Calculated properties

* phosphorus occupying an indium lattice site near the interface of Al$_{2}$O$_{3}$ on In-terminated InP(001), distance into InP from interface 1 of 0.4 Å, interface 1 being the upper (001) face of InP with cation termination, against Al$_{2}$O$_{3}$, neighbours 3 O + 2 P: HSE06 (remark: one site in one model; one charge is only metastable; a charge may be bound only by the small cell; this method missed its lab check) 0/-2 CTL referenced to the VBM of amorphous Al$_{2}$O$_{3}$ 3.48 eV, depth of the (0/-2) defect level below the conduction band edge of amorphous Al$_{2}$O$_{3}$ 1.96 eV
* Ca in place of Zn at the 180° domain wall on (21-30) in wurtzite ZnO, an IDB* with a kink every 2½ cells, whose step moves those kinks, charge 0, one defect per 89 Å² of wall: r²SCAN+rVV10 minimum Ca bond length at the lowest-energy domain-wall site 2.18 Å, Bader partial charge of the calcium atom at its most favorable site at the domain wall 1.54 e, min. Ca bond length (preferred domain) 2.18 Å, Bader charge on Ca in the energetically favoured domain 1.54 e
* amorphous 3:1:1 indium-gallium-zinc oxide, O atom (bonded to 1 In, 1 Ga and 2 Zn; to 2 In, 1 Ga and 2 Zn without the defect; 2.71 Å from the defect) at interstitial H (charge -1; as a hydroxyl; nearest metals Ga at 2.4 Å, Zn at 2.5 Å, In at 2.6 Å, In at 2.8 Å and In at 2.9 Å): r2SCAN (remark: such values missed their lab check; a learned potential made the glass; it may ionize in a larger cell; metals trap two of the electrons, and in HSE06 such forms are almost never as stable as charge +1; includes a lasting rearrangement of the glass) C_Q (e²qQ/h) of ¹⁷O 2.38 MHz, electric field gradient asymmetry parameter 0.78
* clean (100) surface of TiN, reaction WF6 → WF5* + F* (dissociative adsorption), 1.16 nm² surface cell: transition-state theory on rev-vdW-DF2//r²SCAN+rVV10 (remark: r2SCAN+rVV10 missed its lab check on barriers; its electronic state is in doubt; the path was followed in a higher electronic state) lg(k/s⁻¹), adsorbed state → TS, at 100 °C 5.3, lg(k/s⁻¹), adsorbed state → TS, at 200 °C 6.9, lg(k/s⁻¹), adsorbed state → TS, at 300 °C 8.0, lg(k/s⁻¹), adsorbed state → TS, at 400 °C 8.7
* gaseous Ti(CH3CH(CH3)O)3(CH3): ωB97X-D3(BJ) permanent electric dipole moment (μ) 2.63 D
* 4H-SiC [P63mc], Cl on C's site next to Si on C's site, 4H polytype, charge +2, spin 1/2, on the hexagonal site of C and the quasi-cubic site of C, about Cs symmetry, nucleus: Cl with 4 Si at 2.23 to 2.54 Å, part of the defect, 2.54 Å from the atom with the most spin: PBEsol on HSE06 geometries ³⁵Cl NQCC 8.64 MHz, net spin within the atom's Voronoi cell 0.020 electrons
* tetragonal SrTiO3 [I4/mcm], Os on Ti's site, charge +1, spin 3/2, about C1 symmetry, nucleus: O with 2 Ti at 1.88 to 2.03 Å and 2 Sr at 2.68 to 2.70 Å, 4.27 Å from the atom with the most spin, mean of 2 alike: HSE06 (remark: some of the distortion may be the host's own) Fermi contact hyperfine coupling a$_{iso}$ of ¹⁷O -0.32 MHz, A$_{dip}$(¹⁷O) (A∥ = A$_{iso}$ + 2A_dip) -0.40 MHz, nuclear quadrupole coupling constant of ¹⁷O -1.02 MHz, asymmetry parameter η 0.13, net spin within the atom's Voronoi cell 0.005 electrons, site-projected net spin of p character (PAW sphere) 0.004 electrons
* SiH3(NMe2) adsorbed on bare Ge(111), with adatoms and rest atoms (2×2), adsorbed as the whole molecule, 0.60 per square nanometre: r²SCAN+rVV10 total Bader charge summed over the adsorbate atoms, net of nuclear charge 0.14 e, shift in the local vacuum level above the surface upon adsorption -0.96 eV
* diamond cubic Si [Fd-3m], Sb on Si's site next to interstitial N, in its lowest form at each charge: HSE06 CTL (+2/+1) referenced to the valence band edge, cell volume changed hydrostatically by -1.5% 0.153 eV, CTL (+2/+1) referenced to the valence band edge, cell volume changed hydrostatically by +1.5% 0.181 eV, defect level (+2/+1) above E$_{v}$ with -2% biaxial strain in the (001) plane, in the energetically preferred orientation 0.037 eV, defect level (+2/+1) above E$_{v}$ with +2% biaxial strain in the (001) plane, in the energetically preferred orientation 0.031 eV, thermodynamic transition level (+2/+1) relative to the valence band maximum, uniaxial stress along [110] giving -1% strain, energetically preferred orientation 0.097 eV, thermodynamic transition level (+2/+1) relative to the valence band maximum, uniaxial stress along [110] giving +1% strain, energetically preferred orientation 0.140 eV
* gaseous Nb((CH3)3CN)(N(CH3)2)2(NH2NH): ωB97X-D3(BJ) permanent electric dipole moment (μ) 2.73 D
* β-Ga2O3 [C2/m], Cl on O's site next to Fe on Ga's site, in its lowest form at each charge: r2SCAN (remark: the supercell may bias an open shell's anisotropy; not checked against measurements) strain derivative of the formation energy in charge state 0 under tensile biaxial strain in the (001) plane -180 meV/%, strain coefficient of the formation energy for uniaxial stress along [100], tension positive, charge state q = 0 -29 meV/%
* sphalerite-structure Al$_{0.75}$Sc$_{0.25}$N:(Ca,Si) with 2.08 at.% Ca and 2.08 at.% Si relative to all cations, no applied stress, one SQS realization with cell contents Al$_{34}$Sc$_{12}$SiCaN$_{48}$: HSE06 on r²SCAN+rVV10 geometries (remark: not checked against measurements) relative energy with respect to the wurtzite phase 112.5 meV per formula unit
* gaseous Ta(NEt2)2, name: bis(diethylamido)tantalum: binary-encounter-Bethe (BEB) theory on G0W0 levels//ωB97X-D3(BJ) (remark: not checked against measurements) total electron-impact ionization cross section Q$_{ion}$(8 eV) 1.87 Å², total electron-impact ionization cross section Q$_{ion}$(10 eV) 3.72 Å², total electron-impact ionization cross section Q$_{ion}$(12 eV) 5.58 Å², total electron-impact ionization cross section Q$_{ion}$(15 eV) 9.49 Å², total electron-impact ionization cross section Q$_{ion}$(20 eV) 17.3 Å², total electron-impact ionization cross section Q$_{ion}$(30 eV) 27.9 Å²
* H atom trapped in an O vacancy in amorphous In-Ga-Sn-Zn oxide (In:Ga:Sn:Zn = 2:1:1:2), averaged over sites, Fermi level at E$_{C}$, chemical potentials from ½O$_{2}$ and ½H$_{2}$: HSE06 (remark: a learned potential made the glass; not checked against measurements; some of its traps are shallow in r2SCAN, and may ionise in a larger cell; at some sites another trap is over 1 eV lower) formation energy of the defect in the -1 charge state 4.58 eV
* otherwise clean AlSb(110) surface, reaction Cl* + H* → HCl(g) (recombinative desorption) at two bonded surface atoms (Al-Cl and Sb-H), 1.61 nm² surface cell: HSE06-D3(BJ)//r²SCAN+rVV10 (remark: r2SCAN+rVV10 missed its lab check on barriers) forward reaction barrier, E$_{a}$,fwd 1.52 eV, reverse barrier from the adsorbed products 0.25 eV, overall barrier height, largest energy difference between any state and a later, higher one, counting desorption 1.71 eV
* AlCl3* → AlCl2* + Cl* on Al/Ir-terminated IrAl(110) with 7.8 Cl per nm² already adsorbed, slab cell with a surface area of 1.02 nm²: rev-vdW-DF2 (remark: this method missed its lab check on clean surfaces' barriers; the layer rearranges into a higher form than its reference, and a lower one may exist; only an estimate, as no saddle converged; the clean surface's value is doubtful) E$_{TS}$(covered) − E$_{TS}$(clean), both relative to the gas phase 3.04 eV
* transition state of the gas-phase protolysis Sc(acac)3 + HI → Sc(acac)2I + Hacac, singlet path, step 2 of 2; Hacac: acetylacetone (enol), acac: acetylacetonate: ωB97X-D3(BJ) H-O internuclear distance for the bond formed in going from reactants to products 1.05 Å, H–O Mayer BO (bond made in the reaction) 0.68
* anatase titania, defect pair of a substitutional N impurity at the O site and a substitutional N impurity at the O site (NO–NO), charge -1, spin 1/2, about C1 symmetry, nucleus: O with 3 Ti at 1.93 to 1.99 Å, 2.76 Å from the atom with the most spin: PBEsol on HSE06 geometries (remark: this charge is never the stable one) Fermi contact hyperfine coupling a$_{iso}$ of ¹⁷O -6.71 MHz, A$_{dip}$(¹⁷O) (A∥ = A$_{iso}$ + 2A_dip) -5.81 MHz, nuclear quadrupole coupling constant of ¹⁷O -0.75 MHz, net spin within the atom's Voronoi cell 0.038 electrons
* the product complex of the gas-phase abstraction Ni(tmeda)Cl2 + OH → Ni(CH3N(CH2)CH2CH2N(CH3)CH3)Cl2 + H2O, doublet; tmeda: tetramethylethylenediamine: PBE0-D3(BJ)//ωB97X-D3(BJ) (remark: not checked against measurements; spin-contaminated) enthalpy minus the summed enthalpies of the isolated reactants, all at 298 K -171.4 kJ/mol
* tetragonal niobium trialuminide (NbAl$_{3}$) [I4/mmm], vacancy-mediated migration of Ta, on the Al sublattice, in a pair with one Al vacancy: r2SCAN (remark: not checked against measurements; an upper bound; activation energies built on it missed their lab check) in-plane migration barrier, (001) plane 1.42 eV, upper-bound activation energy for migration in three dimensions 1.91 eV, energy of the highest solute–vacancy exchange transition state above the lowest-energy solute–vacancy pair 1.16 eV
* amorphous Ga-Zn oxide (Ga:Zn = 5:1), O atom (bonded to 2 Ga and 1 Zn at 1.79 to 2.00 Å), defect-free, quenched sample 8: r²SCAN with semicore states (remark: such values missed their lab check; a learned potential made the glass) C_Q (e²qQ/h) of ¹⁷O 5.68 MHz
* A-type lanthana, substitutional Co impurity at the La site (CoLa), N↑ − N↓ equivalent to 6 μB at q = +2 and 5 μB at q = +1: r²SCAN + one-dimensional multiphonon theory with HSE06 coupling (remark: the same atoms are lower as another defect; the spin is unsure; one charge would lose its carrier to a band; the host also self-traps holes; from an extrapolated curve; such values missed their lab check badly, and real capture can be far faster) hole trapping cross-section at 300 K, direct multiphonon mechanism, trap charge +1 before capture 2.3e-20 cm²
* hydroxylated α-Al2O3(0001), with 15.3 bridging OH per nm², band of the Si-O stretch of O bonded to two Al and Si (one mode per cell) at the reacting site after the step O-H* + SiMe2(NMe2)2 → O-SiMe2(NMe2)* + HNMe2, 1.4 nm² cell: r²SCAN+rVV10 (remark: the product may have lower forms) average length of the stretching bonds 1.643 Å, Cartesian IFC between the bonded atoms in the bond direction 23.2 eV/Å², participation of the named motion in the band 70 %
* GeS$_{2}$ (amorphous), reaction S-S + H2O → S-OH + H-S of one molecule with one S-S bond, at a representative 2.02 Å bond whose attacked S binds 1 S and 1 Ge and whose leaving S binds 1 S and 1 Ge at 105° to the bond: r²SCAN on r²SCAN+rVV10 geometries (remark: the same calculation in r2SCAN+rVV10 missed its lab check on reaction energies; a learned potential made the glass) energy of reaction from the separated gas molecule and glass, negative when energetically favored 0.83 eV